{"formula": "gas-phase dissociative electron attachment e⁻ + NMe3 → CH2NMe2 + H⁻", "case": "parent molecule: trimethylamine", "xc": "ωB97M-V//ωB97X-D3(BJ)", "remark": "not checked against measurements", "thermochemical threshold Eth(0 K) [eV]": 3.10}
{"formula": "aqueous oxidation of the Si-Si bond of Si(SiH3)F2-SiH3 (a cluster model of silicon) by H2O2 with F⁻", "case": "stepwise oxidation by 1 molar preassociated etchant with 3 added explicit waters", "xc": "r2SCAN-D4/SMD//B3LYP-D4", "remark": "this method missed its lab check; the change with temperature is unreliable", "log10 of the per-bond transition state theory rate in s⁻¹ at 80 °C with 1 M preformed etchant complex": 8.7}
{"formula": "a-In-Zn-O (cation ratio In:Zn = 1:1)", "case": "Zn atom (bonded to 4 O; 2.51 Å from the defect) at interstitial H (charge +1; as a hydroxyl; nearest metals In at 2.3 Å, Zn at 2.5 Å, In at 2.6 Å, In at 2.6 Å and In at 2.9 Å)", "xc": "LAK on r2SCAN geometries", "remark": "such values missed their lab check; a learned potential made the glass", "⁶⁷Zn NQCC (C_Q) [MHz]": -20.2}
{"formula": "amorphous InGaZnO4 with a low mass density of 5.24 g cm⁻³", "case": "Zn atom (neighbours O at 1.98, 1.98, 2.01 and 2.09 Å; nearest metal Zn at 2.80 Å; 4.44 Å from the defect) at interstitial H (charge 0; as H on metal; nearest metals Zn at 1.7 Å, In at 2.2 Å, Zn at 2.5 Å, Ga at 2.8 Å and In at 3.1 Å)", "xc": "LAK on r2SCAN geometries", "remark": "a learned potential made the glass; the structure isn't a minimum in HSE06; the isotropic part lacks core polarization; this form is never the stable one in HSE06", "⁶⁷Zn isotropic hf coupling [MHz]": -3.9, "zinc-67 principal hyperfine parameter A of smallest magnitude [MHz]": -0.6, "principal ⁶⁷Zn HFCC (middle in magnitude) [MHz]": -5.1, "largest-magnitude principal value of the ⁶⁷Zn hyperfine tensor [MHz]": -5.9}
{"formula": "3C-silicon carbide", "sg": "#216", "case": "Ru at the Si position, ground-state structure at each charge state q", "xc": "DD-r2SCAN", "remark": "not checked against measurements", "Ω_rel at q = 0 [Å3]": 5.3, "strain derivative of the formation energy in charge state 0 under tensile biaxial strain in the (001) plane [meV/%]": -105, "strain coefficient of the formation energy for uniaxial stress along [110], tension positive, charge state q = 0 [meV/%]": -56}
{"formula": "intermediate in the aqueous cleavage of the Si-O bond of Si(CH3)2F-OSiH3 (a cluster model of a low-k organosilicate) by HF2⁻", "case": "3 further explicit waters, etchant at 1 mol/L, associative path; at this point: adduct", "xc": "ωB97M-V/SMD//B3LYP-D4", "Wiberg bond index of the Si–O bond to the leaving group": 0.65, "IAO-derived charge of the silicon center [e]": 1.73, "IAO charge q(O) of the leaving atom [e]": -0.98}
{"formula": "transition state in the aqueous oxidation of the Si-Ge bond of SiH2(GeH3)-GeH3 (a cluster model of SiGe) by H2O2 with HCl", "case": "3 further explicit waters, etchant at 1 mol/L, its parts already together, one-step oxidation; at this point: Si-O forms, Ge-O forms, Si-Ge breaks, O-O breaks and H transfer", "xc": "ωB97M-V/SMD//B3LYP-D4", "Wiberg bond index of the Si–Ge bond to the leaving group": 0.79, "IAO-derived charge of the silicon center [e]": 0.43, "IAO charge q(Ge) of the leaving atom [e]": 0.28, "Si-O Wiberg bond order (forming bond)": 0.25}
{"formula": "a-In-Ga-O (cation ratio In:Ga = 1:1)", "case": "Ga atom (bonded to 4 O and 1 H; to 5 O without the defect; 1.91 Å from the defect) at an O vacancy holding two H (charge 0; as two H on metals; the missing O was bonded to 1 In and 2 Ga; nearest metals Ga at 1.9 Å, Ga at 2.0 Å, In at 2.2 Å, In at 3.2 Å and Ga at 3.2 Å)", "xc": "HSE06 on r2SCAN geometries", "remark": "such values missed their lab check; a learned potential made the glass", "⁷¹Ga quadrupole coupling constant (C_Q) [MHz]": -21.5}
{"formula": "AlMe2Cl adsorbed on hydroxylated α-Al2O3(0001), with 15.3 bridging OH per nm²", "case": "associative (non-dissociative) adsorption at 0.73 nm⁻²", "xc": "r2SCAN+rVV10", "adsorbate net charge from Bader analysis [e]": 0.05, "VL shift upon adsorption [eV]": 1.12}
{"formula": "gaseous Al(CH3)2Cl", "case": "at 10 Pa with 100 Pa N2 as the bath gas", "xc": "unimolecular rate theory on ωB97M-V//PBE0-D3(BJ)", "remark": "this method missed its lab check on main-group rates; faster routes may be missing", "log10 of the upper-bound overall first-order rate of one-step unimolecular decomposition in s⁻¹ at 100 °C": -34.2, "log10 of the upper-bound overall first-order rate of one-step unimolecular decomposition in s⁻¹ at 200 °C": -21.8, "log10 of the upper-bound overall first-order rate of one-step unimolecular decomposition in s⁻¹ at 300 °C": -14.7, "log10 of the upper-bound overall first-order rate of one-step unimolecular decomposition in s⁻¹ at 400 °C": -9.9, "conservative (lower-bound) decomposition temperature, total one-step unimolecular rate of 0.01 s⁻¹ [°C]": 675}
{"formula": "amorphous Ga2O3", "case": "O atom (bonded to 3 Ga at 1.86 to 1.94 Å) (the 3rd highest in coupling of 3 such), defect-free, quenched sample 2", "xc": "r2SCAN with semicore states", "remark": "such values missed their lab check; a learned potential made the glass", "C_Q(¹⁷O) [MHz]": 5.72}
{"formula": "Si(100) (2×1) reconstructed surface with every dimer atom capped by one H", "case": "reaction Si-H* + Si3H8 → Si-SiH3* + SiH3(SiH3), 1.18 nm² supercell, gas pressure 10 Pa", "xc": "transition-state theory on r2SCAN+rVV10", "remark": "this method missed its lab check on sticking probabilities", "log10(r_net / s⁻¹) per site at 150 °C, competing reactions neglected": -21.0, "log10(r_net / s⁻¹) per site at 250 °C, competing reactions neglected": -17.1, "log10(r_net / s⁻¹) per site at 350 °C, competing reactions neglected": -14.3, "log10(r_net / s⁻¹) per site at 450 °C, competing reactions neglected": -12.3}
{"formula": "β-silicon nitride", "case": "N interstitial, charge -2, spin 1/2, about C1 symmetry, nucleus: Si with 5 N at 1.76 to 1.86 Å, 1.76 Å from the atom with the most spin", "xc": "PBEsol on HSE06 geometries", "remark": "this charge is never the stable one", "spin-up minus spin-down electron count in the atom's Voronoi cell [electrons]": -0.005}
{"formula": "Al(N(CH3)2)2* → Al(N(CH3)2)* + N(CH3)2* on the Al/Rh-terminated RhAl(110) surface", "xc": "RPBE//rev-vdW-DF2", "intrinsic activation energy of the surface step, from the adsorbed reactant [eV]": 0.62}
{"formula": "B on Si's site with added H near the interface of HfO2/SiO2 on Si0.75Ge0.25(001) strained to Si", "case": "depth 3.1 Å in Si0.75Ge0.25 from interface 1, upper Si0.75Ge0.25(001)/SiO2 interface", "xc": "HISS", "remark": "one site in one model; one charge is only metastable; the same calculation in HSE06 missed its lab check", "thermodynamic charge transition level ε(0/-1) referenced to the Si0.75Ge0.25 valence band maximum [eV]": 1.21}
{"formula": "otherwise adsorbate-free Al0.5Ga0.5N(10-10) surface", "case": "reaction NH3(g) + CH3* → NH2* + CH4(g) (exchange with a surface group; the molecule's H atom bonds to the surface group's C atom, and the rest of the molecule stays on the surface) at a surface Ga atom, with an H-terminated N neighbour, 1.27 nm² supercell", "xc": "HSE06-D3(BJ)//r2SCAN+rVV10", "remark": "not checked against measurements; a higher saddle may lie on the way; one random arrangement of the alloy; the barrier may be largely the molecule's release from another site; the saddle covers only a later part of the step", "forward reaction barrier from the adsorbed state [eV]": 1.49, "transition-state energy relative to the separated reactants [eV]": -0.11, "reverse reaction barrier relative to the adsorbed product state [eV]": 0.59}
{"formula": "LuCu2Si2", "sg": "I4/mmm", "case": "r2SCAN structure", "xc": "PBEsol", "⟨vF⟩ [×10⁵ m/s]": 8.20}
{"formula": "freestanding anatase (I41/amd) TiO2 (100) slab with 4 cation layers", "case": "clean slab", "xc": "r2SCAN+rVV10", "remark": "not checked against measurements; the k-mesh can miss a band edge", "electron affinity from the bulk CBM, averaged over both surfaces [eV]": 4.75}
{"formula": "single gas-phase pair of neutral Mg and Ga atoms", "case": "lowest state found, referenced to the free atoms", "xc": "scalar-relativistic Hartree-Fock", "remark": "not checked against measurements", "interatomic potential at 0.5 Å [eV]": 743.2, "interatomic potential at 0.6 Å [eV]": 436.6, "interatomic potential at 0.7 Å [eV]": 266.8, "interatomic potential at 0.8 Å [eV]": 158.8, "interatomic potential at 0.9 Å [eV]": 96.48, "interatomic potential at 1 Å [eV]": 61.03}
{"formula": "aluminum nitride", "case": "H–Ge defect pair (H_i–Ge_Al), ground-state structure at each charge state q", "xc": "HSE06", "remark": "the pair may not be bound; not checked against measurements", "trace of the relaxation volume tensor for q = -2, EF at the VBM [Å3]": 13.7, "relaxation volume in charge state -2 with the Fermi level at the conduction band minimum [Å3]": -0.2, "slope of defect formation energy vs. (001) biaxial tensile strain, charge state -2, Fermi level at VBM [meV/%]": -341, "minimum ∂E_form/∂ε over orientations, uniaxial tension along [100] with lateral relaxation, charge state -2, Fermi level at Ev [meV/%]": -127, "upper limit over orientations of the formation energy vs. tensile strain slope, uniaxial stress along [100], charge -2, Fermi energy at the valence band edge [meV/%]": -110}
{"formula": "YAgSi", "sg": "#189", "case": "crystal structure from r2SCAN", "xc": "PBEsol + Boltzmann transport with a constant mean free path", "remark": "not checked against measurements", "three-axis average of the transverse orbital MR at a field-mean free path product of 100 T nm [%]": 2.4, "three-axis average of the transverse orbital MR at a field-mean free path product of 1000 T nm [%]": 89, "orbital Δρ/ρ (B ∥ I, three-axis average, Bℓ = 100 T nm) [%]": 0.62, "orbital Δρ/ρ (B ∥ I, three-axis average, Bℓ = 1000 T nm) [%]": 14}
{"formula": "splitting of CCHCHCCHCC* into co-products CHCHC* and CCHCC* on the (10-15) face of ruthenium", "xc": "harmonic transition-state theory on RPBE//rev-vdW-DF2", "log10 of the forward rate constant in s⁻¹ at 200 °C": 0.6, "log10 of the forward rate constant in s⁻¹ at 300 °C": 2.8, "log10 of the forward rate constant in s⁻¹ at 400 °C": 4.4, "log10 of the backward rate constant in site⁻¹ s⁻¹ at 300 °C and unit coverages": 2.0}
{"formula": "one Ru atom on free-standing monolayer 1T-HfSe2 with one Se vacancy in the upper face", "case": "where it lands from below", "xc": "r2SCAN+rVV10", "remark": "this method missed its lab check", "signed height from the midplane of the layer, positive above [Å]": -1.29}
{"formula": "[Ge(OH)6]²⁻ + HF ⇌ [GeF(OH)5]²⁻ + H2O in water", "xc": "ωB97M-V/C-PCM//B3LYP-D4 with no outer waters", "remark": "not checked against measurements, and ωB97M-V/SMD's mean absolute error on binding constants is 8.1 log units", "decimal logarithm of the equilibrium constant K at 25 °C": 12.6}